Calculated properties

Within MS2, a sheet of 2H-WTe2 [P63/mmc] (2 layers) is found to have an electron affinity χ of 3.71 eV.
Within WC, the neutral point defect v(Nb) (next to 2 C and 4 N) in Ti3Nb2CN4 [Cm, monoclinic] (30-site supercell, all Δμ = 0 relative to the elemental phases) (remark: doubtful: it includes the strain energy of another functional's geometry) is found to have a defect formation enthalpy ΔHf of 2.86 eV.
Within PBE, the (11-20) WC-type niobium(III) nitride surface (slab thickness = 7.4 Å) is found to have a surface formation energy of 2.84 J m⁻².
Within PBE, a (100) film of SrSi (about 9 Å thick, with Zr for the outermost Sr) is found to have a calculated band gap Eg of 0.00 eV.
A two-dimensional structure of tungsten molybdenum sulfide W2MoS6 [Cm, monoclinic] (2 layers thick) was studied in r2SCAN+D3(BJ) (remark: doubtful), where its E_vac − E_VBM equals 5.49 eV.
Within PBEsol, Ta2TiGe2Si4 [C222, orthorhombic] is found to have a DOS near EF (about ±0.4 eV) of 0.286 states/eV per atom.
Within HSE03, the (110) chalcopyrite zinc silicon diarsenide surface (slab thickness = 4.0 Å) is found to have an E_vac − E_VBM of 5.82 eV.
N substituting for O (site 7 of 8) in SnSiO4 [P21] (1 in 16) was studied in PBEsol, where its M_tot per cell equals 1 μB and its highest spin magnetic moment among all atomic sites equals 0.292 μB.